Calculated properties

Q: What does LDA on r2SCAN+rVV10 geometries give for a substrate-free HfO2 film 6 cation layers thick, cut parallel to the (-111) plane of the monoclinic P21/c crystal (bare, doped with 1 Ta for Hf and 1 N for O per 44 Å² cell, dopants in the middle layers) (remark: not checked against measurements)?
A: The solution energy (taking up monoclinic TaON and giving off monoclinic HfO2) is 0.547 eV per Ta and the size of the change in the vacuum-level discontinuity caused by doping is 0.13 eV.